First-principles data

gallium zinc oxide (amorphous, 1 Ga per 1 Zn), O atom (bonded to 1 Ga and 3 Zn at 1.85 to 2.07 Å), defect-free, quenched sample 8 / LAK on r2SCAN geometries (remark: such values missed their lab check; a learned potential made the glass) / quadrupole coupling C_Q of ¹⁷O: 2.33 MHz
amorphous mixed oxide of indium, gallium and zinc in the atomic proportions 1:3:6, O atom (bonded to 1 In and 3 Zn; 2.81 Å from the defect) at an O vacancy with one H 3.6 Å away (charge -1; as H on metal; the missing O was bonded to 4 Zn; the metals nearest to the vacant site are Zn at 1.6 Å, In at 1.6 Å, Zn at 1.9 Å, Zn at 3.3 Å and Zn at 3.5 Å) / LAK on r2SCAN geometries (remark: such values missed their lab check; a learned potential made the glass; metals trap two of the electrons, and in HSE06 such forms are almost never as stable as charge +1) / quadrupole coupling C_Q of ¹⁷O: -1.46 MHz
amorphous In2O3, O atom (bonded to 3 In; 3.53 Å from the defect) at interstitial H (charge -1; as H on metal; nearest metals In at 1.9 Å, In at 2.0 Å, In at 2.8 Å, In at 3.0 Å and In at 3.3 Å) / r2SCAN (remark: such values missed their lab check; a learned potential made the glass; usually not the lowest form at this charge) / quadrupole coupling C_Q of ¹⁷O: 5.02 MHz / field-gradient asymmetry η: 0.55
amorphous In-Zn oxide (In:Zn = 1:2), O atom (of a hydroxyl; neighbours Zn at 2.07 Å (which has 4 O), Zn at 2.09 Å (4 O), Zn at 2.20 Å (4 O); H at 0.976 Å; 0.98 Å from the defect) at interstitial H (charge -1; as a hydroxyl; nearest metals Zn at 2.5 Å, Zn at 2.6 Å, Zn at 2.6 Å, In at 2.7 Å and In at 2.7 Å) / HSE06 on r2SCAN geometries (remark: such values missed their lab check; a learned potential made the glass; it may ionize in a larger cell; metals trap two of the electrons, and in HSE06 such forms are almost never as stable as charge +1; includes a lasting rearrangement of the glass) / quadrupole coupling C_Q of ¹⁷O: -5.96 MHz / field-gradient asymmetry η: 0.26
amorphous In-Ga-Zn oxide (In:Ga:Zn = 1:1:4), O atom (bonded to 1 Ga and 3 Zn at 1.88 to 2.40 Å), defect-free, quenched sample 5 / LAK on r2SCAN geometries (remark: such values missed their lab check; a learned potential made the glass) / quadrupole coupling C_Q of ¹⁷O: 3.36 MHz
indium gallium oxide (amorphous, 2 In per 1 Ga), O atom (bonded to 3 In and 1 Ga; 3.33 Å from the defect) at interstitial H (charge +1; as a hydroxyl; nearest metals Ga at 2.5 Å, In at 2.7 Å, In at 2.8 Å, Ga at 3.1 Å and In at 3.1 Å) / HSE06 on r2SCAN geometries (remark: such values missed their lab check; a learned potential made the glass; includes a lasting rearrangement of the glass) / quadrupole coupling C_Q of ¹⁷O: 2.76 MHz
amorphous mixed oxide of indium, gallium and zinc in the atomic proportions 5:1:3, O atom (bonded to 4 In; 2.82 Å from the defect) at an O vacancy (charge +2; the missing O was bonded to 1 In and 3 Zn; nearest metals Zn at 2.2 Å, In at 2.2 Å, Zn at 2.3 Å, Zn at 2.3 Å and In at 2.8 Å) / LAK on r2SCAN geometries (remark: such values missed their lab check; a learned potential made the glass; the sign means little, as η is near 1) / quadrupole coupling C_Q of ¹⁷O: -2.17 MHz
low-density non-crystalline InGaZnO<sub>4</sub> (mass density 5.24 g/cm³), O atom (bonded to 2 In and 1 Ga; 3.97 Å from the defect) at an O vacancy holding two H (charge 0; as two H on metals; the missing O was bonded to 1 In, 1 Ga and 1 Zn; nearest metals Ga at 1.7 Å, Zn at 2.0 Å, In at 2.6 Å, Zn at 3.0 Å and In at 3.6 Å) / HSE06 on r2SCAN geometries (remark: such values missed their lab check; a learned potential made the glass; includes a lasting rearrangement of the glass) / quadrupole coupling C_Q of ¹⁷O: 6.28 MHz
amorphous mixed oxide of indium, gallium and zinc in the atomic proportions 1:4:1, O atom (bonded to 1 Ga and 3 Zn at 1.85 to 2.05 Å), defect-free, quenched sample 4 / LAK on r2SCAN geometries (remark: such values missed their lab check; a learned potential made the glass; the sign means little, as η is near 1) / quadrupole coupling C_Q of ¹⁷O: -2.62 MHz
amorphous mixed oxide of indium, gallium and zinc in the atomic proportions 3:1:1, O atom (bonded to 2 In, 1 Ga and 1 Zn; 3.16 Å from the defect) at an O vacancy (charge +2; the missing O was bonded to 2 In and 2 Zn; nearest metals Zn at 2.2 Å, In at 2.5 Å, Zn at 2.6 Å, In at 2.7 Å and Zn at 3.6 Å) / LAK on r2SCAN geometries (remark: such values missed their lab check; a learned potential made the glass) / quadrupole coupling C_Q of ¹⁷O: 2.67 MHz
gallium zinc oxide (amorphous, 5 Ga per 1 Zn), O atom (bonded to 3 Ga; 2.90 Å from the defect) at an O vacancy holding one H (charge +1; as H on metal; the missing O was bonded to 3 Ga; nearest metals Ga at 1.8 Å, Ga at 2.3 Å, Ga at 3.1 Å, Zn at 3.1 Å and Ga at 3.5 Å) / HSE06 on r2SCAN geometries (remark: such values missed their lab check; a learned potential made the glass) / quadrupole coupling C_Q of ¹⁷O: 5.95 MHz
gallium zinc oxide (amorphous, 1 Ga per 5 Zn), O atom (bonded to 4 Zn; 3.50 Å from the defect) at interstitial H (charge -1; as H on metal; nearest metals Zn at 1.7 Å, Zn at 1.7 Å, Zn at 2.2 Å, Zn at 2.8 Å and Zn at 3.4 Å) / HSE06 on r2SCAN geometries (remark: such values missed their lab check; a learned potential made the glass; usually not the lowest form at this charge) / quadrupole coupling C_Q of ¹⁷O: -1.58 MHz
amorphous mixed oxide of indium, gallium and zinc in the atomic proportions 3:2:1, O atom (bonded to 1 In, 1 Ga and 2 Zn; 2.83 Å from the defect) at interstitial H (charge -1; as H on metal; nearest metals Zn at 1.7 Å, Zn at 1.8 Å, Ga at 3.1 Å, Zn at 3.1 Å and Ga at 3.2 Å) / HSE06 on r2SCAN geometries (remark: such values missed their lab check; a learned potential made the glass; usually not the lowest form at this charge) / quadrupole coupling C_Q of ¹⁷O: -4.55 MHz
gallium zinc oxide (amorphous, 2 Ga per 1 Zn), O atom (bonded to 2 Ga and 1 Zn at 1.86 to 2.09 Å), defect-free, quenched sample 3 / r2SCAN with semicore states (remark: such values missed their lab check; a learned potential made the glass) / quadrupole coupling C_Q of ¹⁷O: 4.89 MHz
amorphous mixed oxide of indium, gallium and zinc in the atomic proportions 1:3:2, O atom (bonded to 2 Ga and 1 Zn; 3.47 Å from the defect) at interstitial H (charge -1; as a hydroxyl; nearest metals Ga at 2.4 Å, Zn at 2.4 Å, In at 2.7 Å, Ga at 3.0 Å and Ga at 3.0 Å) / r2SCAN (remark: such values missed their lab check; a learned potential made the glass; metals trap two of the electrons, and in HSE06 such forms are almost never as stable as charge +1) / quadrupole coupling C_Q of ¹⁷O: 6.06 MHz / field-gradient asymmetry η: 0.49
amorphous mixed oxide of indium, gallium and zinc in the atomic proportions 2:1:3, O atom (bonded to 1 In, 1 Ga and 1 Zn at 1.86 to 2.08 Å), defect-free, quenched sample 5 / LAK on r2SCAN geometries (remark: such values missed their lab check; a learned potential made the glass) / quadrupole coupling C_Q of ¹⁷O: 4.85 MHz